Task: estimate the HSE06 result for KVO<sub>2</sub>(HPO<sub>4</sub>) in Pbca.
Answer: calculated band gap 3.8 eV